Computed values

Si3C5 (P3m1)
functional: MACE-MPA-0 (machine-learned potential)
ΔE_mix vs. P63/mmc C and P63/mmc Si: 253.7 meV/atom